DFT results

C10H4Br4N2 [Cc], at 2 GPa by HISS → electron effective mass m* 2.36 m_e
TiVSi4 [F222, No. 22], biaxial ε∥ = +1.5%, (001) plane by MACE-MPA-0 (machine-learned potential) → strain energy 5.329 meV atom⁻¹, average in-plane stress (tensile positive) 4.096 GPa
SnGe [P63/mmc, No. 194] by DFT-r2SCAN (remark: doubtful) → energy per atom referenced to the Amm2 structure 19.26 meV atom⁻¹
AlIn3Zn2O8 [R-3m, No. 166] by revTPSS (remark: doubtful) → hole eff. mass (directional harmonic avg.) 1.393 m_e